SrAlSiH (P3m1), (11-20)-oriented surface, 16.8 Å film / HSEsol / computed E_g (direct): 1.501 eV
ScZr5N6 (C2/m), Hf substituting for Zr (site 3 of 3), 1 in 15 / HSE06 / DOS within ~0.4 eV of E_F: 0.251 states/eV per atom
Sc2Fe3Cu (P6_3/mmc) / PBEsol / ΔH_f: -0.22 eV per atom
La4Au3Ag (Pm), lanthanum-site barium (Ba_La) (site 4 of 4), 1 in 16 / PBEsol / substitution energy: 0.46 eV